DFT results

At the PBEsol level, Bi1 P1 Sn1 Zn1 in Cc shows an average distance between Bi and its 4 nearest neighbours of 2.810 Å.